intermetallic AuCu₃ (Pmm2, No. 25), lattice fixed to that of AuAg₃ by r²SCAN => DOS near EF (about ±0.2 eV) 0.296 states/eV per atom, average band velocity magnitude at EF 9.799 10⁵ m/s
intermetallic WRu₃Al₂ (P4/mmm, No. 123), under biaxial strain of -2% in the (100) plane by r²SCAN+SOC => DOS near EF (about ±0.2 eV) 0.437 states/eV per atom, direction-averaged in-plane stress σip (positive for tension) -7.760 GPa
AuAg4Sn (C2/m) by PBEsol+SOC => DOS near EF (about ±0.2 eV) 0.283 states/eV per atom
intermetallic SrMgIn₂Al (I4̄m2, No. 119) by HSE => DOS near EF (about ±0.2 eV) 0.222 states/eV per atom
Y3ZrO (Pm-3m) by OFR2 => DOS near EF (about ±0.2 eV) 1.230 states/eV per atom
ScTiP₂ (scandium titanium phosphide) (R3̄m, No. 166), at 5 GPa by DFT-LDA => DOS near EF (about ±0.2 eV) 0.506 states/eV per atom, average band velocity magnitude at EF 4.387 10⁵ m/s
intermetallic ZrZn₂ (P6₃/mmc, No. 194) by r²SCAN+SOC => DOS near EF (about ±0.2 eV) 0.310 states/eV per atom
C11b Cr2Al (I4/mmm), +1% uniaxial strain along [100] by HSE => DOS near EF (about ±0.2 eV) 0.461 states/eV per atom, average band velocity magnitude at EF 4.944 10⁵ m/s, strain energy 1.475 meV per atom, uniaxial stress (tension positive) 3.587 GPa
Ga5PSb4 (R3m), on the lattice of In5PSb4 by r²SCAN+SOC => DOS near EF (about ±0.2 eV) 0.047 states/eV per atom
A15 V₃Sn (Pm3̄n, No. 223), uniaxially strained by -1.5% along [110], zero transverse strain by r²SCAN+rVV10 => DOS near EF (about ±0.2 eV) 1.386 states/eV per atom, strain energy 2.547 meV per atom, uniaxial stress (tension positive) -3.453 GPa
ordered TaAs₀.₅P₀.₅ (R3m, No. 160) by DFT-LDA => DOS near EF (about ±0.2 eV) 0.596 states/eV per atom, average band velocity magnitude at EF 4.268 10⁵ m/s
CaYIr2 (P4/mmm) by HSE => DOS near EF (about ±0.2 eV) 0.422 states/eV per atom, Hill shear modulus 50.51 GPa, Young's modulus (Voigt–Reuss–Hill average) 131.1 GPa, elastic modulus C11 164.4 GPa, elastic modulus C12 84.82 GPa, elastic modulus C13 82.16 GPa